| Crystal | Case | Functional | Remark | Result |
|---|---|---|---|---|
| GaAs (F-43m) with Zr on 1.56% of the Ga sites (3.4×10²⁰ cm⁻³) | periodic array of neutral dopants, at the undoped r2SCAN lattice, no spin-orbit coupling | LAK on r²SCAN geometries | not checked against measurements | energy shift of the top of the valence band on doping, with the cores of the host atoms lined up -0.047 eV; unfolded weight at the valence band edge E$_{v}$ 97 %; Zr character at the top of the valence band 1.1 %; valence band edge spin splitting (minority minus majority) 0.003 eV; dopant-induced CB edge shift (host-core reference) 0.018 eV; unfolded spectral weight of the conduction band minimum 95 % |
| 3C-SiC:Se (F-43m, [Se] = 1.5×10²¹ cm⁻³, 3.12% of C sites) | periodically repeated neutral dopants, lattice constants fixed at the undoped r2SCAN values, no SOC | LAK on r²SCAN geometries | not checked against measurements | energy shift of the top of the valence band on doping, with the cores of the host atoms lined up -0.077 eV; unfolded weight at the valence band edge E$_{v}$ 99 %; Se character at the top of the valence band 3.0 %; dopant-induced CB edge shift (host-core reference) -0.268 eV; unfolded spectral weight of the conduction band minimum 98 %; selenium character of the conduction band edge 2.8 % |
| MgZnO$_{2}$ (Pmc21) with Al replacing 12.5% of the Mg atoms, i.e. 2.6×10²¹ Al atoms per cm³ | neutral dopants arranged periodically in an ordered alloy, fixed undoped r2SCAN cell, without spin-orbit interaction | LAK on r²SCAN geometries | not checked against measurements | energy shift of the top of the valence band on doping, with the cores of the host atoms lined up -0.114 eV; unfolded weight at the valence band edge E$_{v}$ 93 %; Al character at the top of the valence band 0.2 %; dopant-induced CB edge shift (host-core reference) -0.167 eV; unfolded spectral weight of the conduction band minimum 98 %; aluminum character of the conduction band edge 2.4 % |
| Zn$_{2}$SnO$_{4}$ (P$_{4122}$) doped with 3.1×10^21 cm^-3 Hf on Zn sites (12.5% substitution) | uncharged dopants in a regular array, each next to 6 oxygen atoms, r2SCAN lattice as before doping, point symmetry 1 at the dopant, SOC ignored | DFT-r2SCAN | not checked against measurements; another form is close in energy, and other methods may prefer it | energy shift of the top of the valence band on doping, with the cores of the host atoms lined up -0.087 eV; unfolded weight at the valence band edge E$_{v}$ 66 %; Hf character at the top of the valence band 0.5 % |
| Br_Se-substituted γ-InSe (R3m) at an Br fraction of 2% on the Se site, 3.4×10²⁰ cm⁻³ | bulk layered solid, neutral supercell doping, In-bonded site (3 neighbors) in the +z half of its layer, frozen undoped r2SCAN+rVV10 lattice, site point group 3m, scalar-relativistic (no SOC) | LAK on r²SCAN+rVV10 geometries | not checked against measurements; another form is close in energy, and other methods may prefer it | energy shift of the top of the valence band on doping, with the cores of the host atoms lined up -0.034 eV; unfolded weight at the valence band edge E$_{v}$ 98 %; Br character at the top of the valence band 0.4 %; dopant-induced CB edge shift (host-core reference) -0.050 eV; unfolded spectral weight of the conduction band minimum 98 %; bromine character of the conduction band edge 1.0 % |
| Si-doped GaSb (F-43m, 6.25% of Sb sites substituted, 1.1×10²¹ cm⁻³) | ordered neutral dopants, r2SCAN+rVV10 lattice parameters of the pristine host, spin-orbit coupling neglected | DFT-r2SCAN | not checked against measurements | energy shift of the top of the valence band on doping, with the cores of the host atoms lined up 0.080 eV; unfolded weight at the valence band edge E$_{v}$ 99 %; Si character at the top of the valence band 2.6 %; dopant-induced CB edge shift (host-core reference) 0.085 eV; unfolded spectral weight of the conduction band minimum 99 %; silicon character of the conduction band edge 2.5 % |
| InGaZnO4 (R3m) with P on 11.1% of the In sites (1.4×10²¹ cm⁻³) | crystal with Ga and Zn in separate layers, periodic array of neutral dopants, at the undoped r2SCAN lattice, site symmetry m, no spin-orbit coupling | HSE06 on r²SCAN geometries | not checked against measurements; another form is close in energy, and other methods may prefer it | energy shift of the top of the valence band on doping, with the cores of the host atoms lined up 0.036 eV; unfolded weight at the valence band edge E$_{v}$ 54 %; P character at the top of the valence band 0.0 % |
| F-43m GaP host with carbon incorporated at 3.12% of the phosphorus lattice positions (7.7×10²⁰ cm⁻³) | periodically repeated neutral dopants, lattice constants fixed at the undoped r2SCAN values, no SOC | LAK on r²SCAN geometries | not checked against measurements | energy shift of the top of the valence band on doping, with the cores of the host atoms lined up 0.052 eV; unfolded weight at the valence band edge E$_{v}$ 99 %; C character at the top of the valence band 2.4 %; dopant-induced CB edge shift (host-core reference) 0.053 eV; unfolded spectral weight of the conduction band minimum 98 %; carbon character of the conduction band edge 0.4 % |